Task: estimate the r²SCAN+U result for CuBeO2 [P-4m2].
Answer: largest altermagnetic splitting 0.90 eV, mean altermagnetic splitting 0.404 eV and lead of the best altermagnetic order over the best other 0.4 meV per magnetic atom

Q: What does r²SCAN give for Sc2In [P6_3/mmc] (remark: the magnetic order is undecided)?
A: The largest atomic moment is 0.42 μB, the magnetisation is 0.16 T, the size of the spin polarisation at Fermi level is 81 % and the lead of parallel spins over the best other order is 1 meV per magnetic atom.

Task: estimate the r²SCAN+rVV10 result for Bi2SiS5 [P2_1/c].
Answer: volume 26.5 Å³/atom

Task: estimate the r²SCAN+rVV10 result for the (02-21) surface of ScHfMnCo3 [R3m].
Answer: surface energy 2.51 J/m2